Simulation summary

Na2Sr2Ti4VSi2O16(PO4) (space group C2) was studied in r²SCAN, of the electrons alone, at long wavelengths, where its refraction index equals 2.038 and its linear birefringence equals 0.245.
Within r²SCAN, of the electrons alone, K2NaInP2 (space group Ibam) is found to have a refraction index of 2.421.
orthorhombic BeTiO3 (beryllium titanate) (space group Amm2) was studied in r²SCAN, of the electrons alone, at long wavelengths, where its refraction index equals 1.913 and its linear birefringence equals 0.298.
tetragonal BeLuF5 (space group P4/n) was studied in r²SCAN, of the electrons alone, at long wavelengths, where its refraction index equals 1.427 and its linear birefringence equals 0.008.
RbNaTa2O6 (space group Pmm2) was studied in r²SCAN, of the electrons alone, at long wavelengths, where its refraction index equals 2.180 and its linear birefringence equals 0.042.
Within r²SCAN, of the electrons alone, at long wavelengths, hexagonal SnNaN (space group P6_3mc) is found to have a refraction index of 2.710 and a linear birefringence of 0.573.
NaMgBO3 (space group C2/c) was studied in PBEsol, of the electrons alone, at long wavelengths, where its refraction index equals 1.665 and its linear birefringence equals 0.079.